crystal  space group  system  method  result
Al₅Rh₄Ir  P4/m  -  PBEsol  unit-cell edge length a 6.654 Å; lattice constant c 2.977 Å; volumetric mass density 9.309 g/cm^3; ⟨dNN⟩ 2.573 Å
WMoO6  P4cc  +1.5% uniaxial strain along [001]  PBEsol  unit-cell edge length a 5.201 Å; lattice constant c 8.052 Å; volumetric mass density 5.731 g/cm^3; ⟨dNN⟩ 1.814 Å; smallest first-neighbour distance of tungsten 1.760 Å; d_max from W to its first coordination shell 1.901 Å